Formula & Case & Theory & Remark & IR intensity per cell with the field normal to the surface [km/mol] \\
\hline
(101)-oriented alpha-cristobalite SiO2 with 4.9 Q3 Si-OH surface sites per nm² & band of the umbrella of CH3 bonded to Al (4 modes per cell) at the reacting site after the step O-SiMe3* + Al2Me6 → O-Al2Me5* + SiMe4 (earlier: SiMe3(NMe2) binds at O-H and loses NMe2 as HNMe2), cell area 1.6 nm² & rev-vdW-DF2 & not checked against measurements; the product may have lower forms & 25 \\
Si(100)-(2×1), with one H on each dimer atom & band of the wag of BH2 bonded to B (mixed with the wag of H bonded to two B; torsion of BH2 bonded to B; one mode per cell) at the reacting site after the step Si-H* + B2H6 → Si-B2H5* + H2, 1.2 nm² cell & DFT-PBEsol & not checked against measurements; the product may have lower forms & 0.7 \\
β-Si3N4(0001) functionalized with OH at 6.0/nm² and NH at 6.0/nm² & band of the bend of OH bonded to Si (3 modes per cell) at the reacting site after the step O-H* + Hf(NMe2)4 → O-Hf(NMe2)3* + HNMe2, cell area 1.5 nm² & r2SCAN+rVV10 & not checked against measurements; the product may have lower forms & 100 \\
bare Ru(0001) surface & band of the symmetric C-H stretch of CH3 bonded to Si (one mode per cell) at the reacting site before the step SiMe3* → SiMe2* + Me* (earlier: SiMe3(NMe2) dissociates at its bond to NMe2), cell area 1.0 nm² & r2SCAN+rVV10 & not checked against measurements & 16 \\